Computed values

## PbCdI4 [#12], Bi incorporated on the Cd sublattice (Bi_Cd), 1 in every 6 substituted
vdW-DF-cx results
remark: doubtful
substitution energy: 1.5 eV